| formula | space group | system | method | result |
|---|---|---|---|---|
| BaCaFeN2 | C2/m | at 600 K | DFT-r2SCAN | grain-interior phonon thermal conductivity parallel to a at 100 nm grain size 2.6 W/(m K); intragranular κ_lat along the b axis (grain size 100 nm) 2.0 W/(m K); c-axis κph within one 100 nm crystallite 1.9 W/(m K) |
| trigonal LaPdSbO6 | P312 | 300 K | DFT-r2SCAN | grain-interior phonon thermal conductivity parallel to a at 100 nm grain size 6.7 W/(m K); intragranular κ_lat along the b axis (grain size 100 nm) 6.7 W/(m K); c-axis κph within one 100 nm crystallite 4.9 W/(m K) |
| orthorhombic Li2MgBr4 | Cmmm | - | DFT-r2SCAN | mean force-constant self-term for Li 18 N/m; mean force-constant self-term for Mg 76 N/m; mean force-constant self-term for Br 54 N/m |
| trigonal BiSiTe3 | P-31m | - | r²SCAN+rVV10 | vibrational free energy F_vib at T = 50 K 24 meV per atom; vibrational free energy F_vib at T = 100 K 16 meV per atom; vibrational free energy F_vib at T = 200 K -13 meV per atom; vibrational free energy F_vib at T = 298 K -53 meV per atom; vibrational free energy F_vib at T = 600 K -219 meV per atom; vibrational free energy F_vib at T = 1000 K -498 meV per atom |